Calculated properties

optPBE-vdW run on tetragonal Sr2ZrPd3Sb4 (P-4m2) finished: B_0 = 71 GPa
SevenNet-l3i5 (machine-learned potential) run on rhombohedral PbRhF6 (R-3) finished: B_0 = 18 GPa
EAM (force field) run on orthorhombic Co3Ni (Pmmn) finished: B_0 = 182 GPa
MACE-MPA-0 (machine-learned potential) run on monoclinic Ge2Sn2SeTe3 (C2/m) finished: B_0 = 41 GPa
SevenNet-l3i5 (machine-learned potential) run on rhombohedral ScTi2FeO6 (R3) finished: B_0 = 170 GPa
DFT (PBEsol) run on PtNi2CuRu4 (P4mm) finished: B_0 = 280 GPa
DFT (r2SCAN) run on Sc3Sb2Se (Immm) finished: B_0 = 74 GPa
DFT (PBEsol) run on tetragonal niobium monosulfide (P4/nmm) finished: B_0 = 162 GPa
rVV10 run on trigonal cobalt thiogallate (P-3m1) finished: B_0 = 47 GPa
PET-OMat-S (machine-learned potential) run on Mn2VGa3 (P4/mmm) finished: B_0 = 117 GPa
PET-OMat-S (machine-learned potential) run on MgTaCo2 (Fm-3m) finished: B_0 = 165 GPa
DFT (PBEsol) run on hexagonal MoPd3 (P63/mmc) finished: B_0 = 238 GPa
PET-OMat-S (machine-learned potential) run on orthorhombic Ba6MgZn2In3 (Immm) finished: B_0 = 22 GPa
DFT (PBEsol) run on cubic VRu7 (Fm-3m) finished: B_0 = 325 GPa
PET-MAD-S 1.6+D3(BJ) (machine-learned potential) run on tetragonal Cs2SnBr4I2 (I4/mmm) finished: B_0 = 14 GPa
EAM (force field) run on monoclinic AlCu5 (P2/m) finished: B_0 = 88 GPa